{"formula": "MoO2Cl2(ads) → MoO2Cl(ads) + Cl(ads) on Mo(110) at a H precoverage of 10.7 nm⁻²", "case": "cell cross-section 1.12 nm^2", "xc": "rev-vdW-DF2", "Mo-Cl separation at the saddle point for the dissociating bond [Å]": 3.12, "magnitude of the TS imaginary frequency with the slab atoms held fixed [cm-1]": 67, "transition-state net Bader charge of the adsorbate [e]": -1.92, "change in forward activation energy on including zero-point energy [eV]": -0.01}